Calculated properties

| Crystal | Symmetry | System | Theory | Remark | Volume [Å³/atom] |
|---|---|---|---|---|---|
| MnFe2Ni | P4/mmm | +0.8% biaxial strain in the (001) plane | PBEsol | doubtful | 11 |